Q: What does ωB97M-V//ωB97X-D3(BJ) give for the gas-phase dissociation SiF2(OSiMe3)⁺ (rearranged) → SiF(OSiMe3) + F⁺ (remark: not checked against measurements)?
A: The energy of dissociation at 0 K is 16.02 eV.

Task: estimate the ωB97M-V//ωB97X-D3(BJ) result for the gas-phase dissociation SiMe(OH)⁺ → Si(OH)⁺ + CH3 (remark: not checked against measurements).
Answer: energy of dissociation at 0 K 1.48 eV

Task: estimate the ωB97M-V//ωB97X-D3(BJ) result for the gas-phase dissociation SiFClBr⁻ → SiFBr⁻ + Cl (remark: not checked against measurements).
Answer: energy of dissociation at 0 K 4.81 eV

Task: estimate the ωB97M-V//ωB97X-D3(BJ) result for the gas-phase dissociation SnCl2(NMe2)2⁻ → SnCl(NMe2)2⁻ + Cl (remark: not checked against measurements).
Answer: energy of dissociation at 0 K 2.51 eV

Task: estimate the ωB97M-V//ωB97X-D3(BJ) result for anion dissociation (AsH₂Cl⁻ → AsH₂ + Cl⁻, gas phase) (remark: not checked against measurements).
Answer: energy of dissociation at 0 K 0.42 eV

Q: What does ωB97M-V//ωB97X-D3(BJ) give for the gas-phase dissociation Ru(CO)3(CNMe)⁻ → Ru(CO)2(CNMe)⁻ + CO (CNMe: methyl isocyanide) (remark: not checked against measurements)?
A: The energy of dissociation at 0 K is 1.76 eV.

Task: estimate the ωB97M-V//ωB97X-D3(BJ) result for the gas-phase dissociation MoCp(CO)2⁻ → MoCp(CO)⁻ + CO (remark: not checked against measurements; a ground state's spin is unsure).
Answer: energy of dissociation at 0 K 2.62 eV

Task: estimate the ωB97M-V//ωB97X-D3(BJ) result for anion dissociation (TiFCl⁻ → TiF + Cl⁻, gas phase) (remark: not checked against measurements; a ground state's spin is unsure).
Answer: energy of dissociation at 0 K 2.61 eV